Computed values

r2SCAN with HSE06's shift gives amorphous H42B25N25C8 (mass density 2.007 g cm⁻³) (remark: a learned potential made the glass; this method failed a lab check: refractive index) an index of refraction (n) for 633 nm light of 1.986. r2SCAN with HSE06's shift gives amorphous (La2O3)0.439(TiO2)0.561 (remark: a learned potential made the glass) a theoretical Tauc gap of 4.57 eV and an index of refraction (n) for 633 nm light of 2.142.